Computed values

crystal	system	theory	remark	energy of the conduction valley at 0.33 of the way from Γ to Z relative to the band edge (undoped host) [eV]	change on doping in the energy of the conduction valley at 0.33 of the way from Γ to Z relative to the band edge [eV]
Si3Ge (space group P-4m2) in which Mg replaces 2.08% of the Si atoms (7.5×10²⁰ cm⁻³)	ordered alloy, neutral dopants (periodic supercell), site neighbored by 2 Si and 2 Ge, pristine r2SCAN lattice, site symmetry mm2, spin-orbit coupling excluded	LAK on r²SCAN geometries	not checked against measurements; its carriers are neither clearly free nor bound	0.156	0.015